Calculated properties

According to GGA-PBE, GaMgTm (P-62m, no. 189) (remark: 4f moments left out) has a magnetic moment of 0.00 μB per atom.